formula  case  method  remark  F binding energy, positive when bound, referenced to 2 separate F_i 7.0 Å into a-InGaZn4O7, EF at the VBM of a-InGaZn4O7 [eV]  dissociation energy into 2 separate interstitial F atoms 7.0 Å into amorphous InGaZn4O7 (positive if bound), Fermi level at midgap in amorphous InGaZn4O7 [eV]  interstitial-F binding energy (positive if bound) relative to 2 separate F_i 7.0 Å into amorphous InGaZn4O7, Fermi energy at the a-InGaZn4O7 CBM [eV]
V_O–2F complex near the interface of a-Al2O3 on a-InGaZn4O7  d_int = 0.2 Å (in a-InGaZn4O7, from interface #2)  DFT-r2SCAN  one site in one model; a lower structure may be missing; not checked against measurements  1.74  1.74  1.74